third intermediate in the aqueous cleavage of the Si-Si bond of SiF2-Si on an edge of a ten-atom cage cut from silicon and capped with H, as on a (100) face (a cluster model of silicon) by F⁻ with NH4⁺, 3 further explicit waters, etchant at 1 mol/L, its parts already together, associative path; at this point: with the bond broken and a new group on the center
functional: ωB97M-V/SMD//B3LYP-D4
intrinsic atomic orbital charge on the central Si: 1.66 e
intrinsic atomic orbital charge on the leaving Si: -0.40 e
Si-O Wiberg bond order (new bond): 0.42

TS3 of OH⁻ attack on the Si-Si bond of the silicon cluster model Si(SiH₃)F₂-SiH₃ in aqueous solution, 2 further explicit waters, etchant at 1 mol/L, associative path; at this point: H transfer
functional: ωB97M-V/SMD//B3LYP-D4
intrinsic atomic orbital charge on the central Si: 1.62 e
intrinsic atomic orbital charge on the leaving Si: -0.11 e

fourth transition state in the aqueous cleavage of the Si-Si bond of SiF3-Si(SiH3)(GeH3)2 (a cluster model of SiGe) by F⁻, 3 further explicit waters, etchant at 1 mol/L, associative path; at this point: H transfer
functional: ωB97M-V/SMD//B3LYP-D4
intrinsic atomic orbital charge on the central Si: 2.05 e
intrinsic atomic orbital charge on the leaving Si: -0.34 e

TS3 (aq.) of Si-Ge bond hydrolysis in cluster Si(GeH₃)(OH)₂-GeH₃ modelling SiGe by neutral water, 4 further explicit waters, in pure water, associative path; at this point: H transfer
functional: ωB97M-V/SMD//B3LYP-D4
intrinsic atomic orbital charge on the central Si: 1.58 e
intrinsic atomic orbital charge on the leaving Ge: -0.20 e